Calculated properties

When the point defect Zr_{Y} in ScY2N3 in No. 164 (optimal growth conditions for forming the defect) is calculated with r2SCAN with HSE06 band edges (remark: further charges may be stable; Its formation energy is below zero at every Fermi level, so either the crystal takes up this defect in bulk, or a competing phase that would limit it isn't listed), the E_f(q = +1, EF = E_VBM) is -1.34 eV and the E_f(q = 0, EF = E_VBM) is -0.35 eV.